Calculated properties

When a calcium-on-aluminum substitution paired with interstitial hydrogen in wurtzite aluminium nitride (P6₃mc) (defect charge +1, C1 point symmetry) is calculated with r2SCAN, the bond length H-N (at the defect) is 1.023 Å, the distance H···N (to the nearest acceptor that the defect's H faces) is 2.11 Å and the net spin moment is 1 μB.